Computed values

At the HSE06 level, a B-for-Al substitution (B_{Al}) in orthorhombic ordered In0.375Ga0.375Al0.25N (C222, no. 21) (25% B substitution) shows a calculated widest gap near the Fermi level of 2.166 eV and a calculated gap between filled and empty levels of 2.166 eV. At the HSE06 level, a (100)-oriented film of Ba3PtSr2 (about 9 Å thick, orientation given in the ordered crystal's axes, with calcium in place of the outermost barium) shows a density of states within about 0.2 eV of the Fermi level of 0.724 states/eV per atom. According to r2SCAN+SOC, a neutral missing Nb atom (V_{Nb}) (site 3 of 3) in tetragonal ordered Ta0.375Nb0.625 (P4/mmm, no. 123) (Nb-rich environment, 32 atoms per supercell) (remark: doubtful: it includes the strain energy of another functional's geometry) has a defect formation energy of 3.06 eV. At the LDA+U level, a Ni-for-Cu substitution (Ni_{Cu}) in monoclinic copper metasilicate (CuSiO3) (P2_1/m, no. 11) (site fraction 1/6) (remark: not the ground state; doubtful: the run may have ended in a false, metastable or unconverged electronic or spin state) shows a net spin moment of the cell of 5 μB and a largest spin moment on one atom of 0.677 μB.